First-principles data

## BaZnO₂ in P3₁21, no. 152
r²SCAN results
average electron effective mass: 0.40 m_0

## K2PdPt2Se4 in Fmmm
r2SCAN+rVV10 results
average electron effective mass: 0.66 m_0

## CdMnSe₂ in P4̄m2, no. 115
r2SCAN+rVV10 results
average electron effective mass: 0.24 m_0

## KLaCdO3 in R3m
r²SCAN results
average electron effective mass: 0.46 m_0

## Bi2S2IBr in P2/c
r²SCAN results
average electron effective mass: 0.21 m_0

## delafossite LaCuO₂ in R3̄m, no. 166
r²SCAN results
average electron effective mass: 0.79 m_0

## TlYSe₂ in R3̄m, no. 166
r2SCAN+rVV10 results
average electron effective mass: 0.79 m_0

## InBr in Fm3̄m, no. 225
r2SCAN+rVV10 results
average electron effective mass: 0.28 m_0

## CaZn₂O₃ in R3m, no. 160
r²SCAN results
average electron effective mass: 0.32 m_0

## monoclinic NaSbS₂
r²SCAN results
average electron effective mass: 0.46 m_0

## Cd2ZnTeO6 in P21/c
r²SCAN results
average electron effective mass: 0.23 m_0

## InSBr in R3m, no. 160
r²SCAN results
average electron effective mass: 0.50 m_0

## Sr₂GeO₄ in P2₁/c, no. 14
r²SCAN results
average electron effective mass: 0.42 m_0

## NaTlO₂ in R3̄m, no. 166
r²SCAN results
average electron effective mass: 0.27 m_0

## Mg₂CdAs₂ in P3m1, no. 156
r2SCAN+rVV10 results
average electron effective mass: 0.22 m_0

## In2IBr in Pmma
r²SCAN results
average electron effective mass: 0.26 m_0

## ilmenite-type LiAsO3 in R-3
r²SCAN results
average electron effective mass: 0.56 m_0

## ZrRhBi in F4̄3m, no. 216
r²SCAN results
average electron effective mass: 1.31 m_0

## CaCdSn2O6 in Imm2
r²SCAN results
average electron effective mass: 0.27 m_0

## scheelite-type LaAsO₄
r²SCAN results
average electron effective mass: 1.34 m_0

## TaTe₄I in P1̄, no. 2
r2SCAN+D4 results
average electron effective mass: 0.99 m_0

## Pd3P2S8 in P-3m1
r²SCAN results
average electron effective mass: 1.03 m_0

## Li₂BiO₂(OH) in Pm, no. 6
r2SCAN+D4 results
average electron effective mass: 0.36 m_0

## Cs₂BaSnTe₄ in I4̄2m, no. 121
r2SCAN+rVV10 results
average electron effective mass: 0.47 m_0

## HgBr₂ in Cmc2₁, no. 36
r²SCAN results
average electron effective mass: 0.40 m_0

## double perovskite Ba₂InTaO₆
r²SCAN results
average electron effective mass: 2.60 m_0

## CuAl₂SbSe₂ in Cmc2₁, no. 36
r²SCAN results
average electron effective mass: 0.20 m_0

## InAl₄P₅ in I4̄, no. 82
r2SCAN+rVV10 results
average electron effective mass: 0.35 m_0

## In2GaAlO6 in P-6m2
r²SCAN results
average electron effective mass: 0.27 m_0

## Li2MnBr4 in Cmmm
r2SCAN+U results
average electron effective mass: 1.99 m_0

## Hg₂P₃Cl in C2/c, no. 15
r²SCAN results
average electron effective mass: 0.37 m_0

## As₄S in Pmma, no. 51
r2SCAN+rVV10 results
average electron effective mass: 0.28 m_0